DFT results

[PET-OMat-S (machine-learned potential)] AlN3Sc2 in Cmc2_1: bulk modulus = 154 GPa
[DFT-PBEsol] TiNbAlC in P-3m1, (11-20) surface, 4.6 Å film: surface energy = 2.75 J/m2
[DFT-PBEsol] cubic K3Sb in Fm-3m, neutral K vacancy (next to 8 K), 32-atom cell: calculated widest gap near the Fermi level = 0.817 eV, calculated gap between filled and empty levels = 0.000 eV; vs experimental value: K3Sb (cubic, Fm-3m): band gap = 1.4 eV (p-type photocathode)
[HSE06@PBE] Janus SSeSn in P3m1, sheet, 1-layer slab (remark: doubtful): ionization energy = 6.77 eV
[PBE0] AlP in I-4m2, under -0.8% of biaxial strain in the (001) plane: calculated widest gap near the Fermi level = 3.110 eV, calculated gap between filled and empty levels = 3.110 eV; vs experimental value: unstrained AlP (zincblende, F-43m): band gap = 2.45 eV (298 K, indirect)
[PET-OMAD-S (machine-learned potential)] GePd2Pt2Si3 in Pm: energy of formation = -0.64 eV/atom
[r²SCAN+rVV10] CoFeO4 in P2/m: net moment = 0.50 μB/atom
[DFT-r2SCAN] CHfNNb in R3m, neutral missing nitrogen atom, pure-element reservoirs, 28-atom supercell (remark: doubtful): defect formation energy = 2.56 eV
[DFT-PBEsol] Sn3Te2 in P2_1/m, (010) facet, thickness t = 8.1 Å: work function = 4.38 eV
[DFT-PBEsol] Pb3S2Se in P-3m1, arsenic-on-sulfur substitution, 1/8 substitution: lattice constant a = 4.185 Å, lattice constant c = 10.41 Å, mean distance from the doped site to its 6 nearest neighbours = 2.938 Å, change in volume per atom = -0.603 %
[PBE+D3(BJ)] AsIn, (110) film, approximately 9 Å thick, with N on the outermost As sites: electron affinity = 4.63 eV
[DFT-PBEsol] CHf2N in P-1, molybdenum-on-hafnium substitution (next to 2 C and 4 N), 1/16 substitution: substitution energy = 2.88 eV
[DFT-r2SCAN] GeHfO8PbSi in P-1: energy of formation = -2.27 eV/atom
[DFT-r2SCAN] Al3As6GaIn2 in C2/m, (100) facet, thickness t = 20.4 Å: work function = 4.59 eV
[PET-OMat-S (machine-learned potential)] Cu, neutral lattice vacancy, pure-element reservoirs, 27-atom supercell: defect formation energy = 1.09 eV; vs experimental value: Cu (fcc, Fm-3m): vacancy formation energy = 1.17 eV (differential dilatometry)
[DFT-PBEsol] ordered CdAs1.5P0.5 in C2: volume = 23.8 Å³/atom